Computed values

We ran the study of a defect in HSE06 (in r2SCAN's lattice) on a substitutional arsenic impurity at the titanium site in layered perovskite Ca₃Ti₂O₇ and found that its defect's donor level by HSE06, below the conduction-band bottom is 0.32 eV, its defect's acceptor level by HSE06, above the valence-band top is 3.76 eV and its defect's deepest level by HSE06, from the nearer band edge is 0.32 eV.
When a substitutional nitrogen impurity at the silicon site in tetragonal Be1 P4 Si2 Zn1 (space group I4̄) is calculated with the study of a defect in HSE06 (with r2SCAN's lattice and size correction), the defect's donor level by HSE06, below the conduction-band bottom is 1.42 eV, the defect's acceptor level by HSE06, above the valence-band top is 1.13 eV and the defect's deepest level by HSE06, from the nearer band edge is 0.83 eV.
We ran the study of a defect in HSE06 (with r2SCAN+rVV10's lattice and size correction) on P on Te's site in Bi2O2(TeO3) (space group Aem2) and found that its defect's donor level by HSE06, below the conduction-band bottom is 0.06 eV, its defect's acceptor level by HSE06, above the valence-band top is 3.23 eV and its defect's deepest level by HSE06, from the nearer band edge is 0.06 eV.
We ran the study of a defect in HSE06 (with r2SCAN+rVV10's lattice and size correction) on interstitial hydrogen in trigonal C2 K2 Pt1 (space group P3̄m1) and found that its defect's donor level by HSE06, below the conduction-band bottom is 1.16 eV, its defect's deepest level by HSE06, from the nearer band edge is 0.54 eV and its formation energy of interstitial H⁺ at the valence-band top, from H2 gas, by HSE06 is 0.95 eV.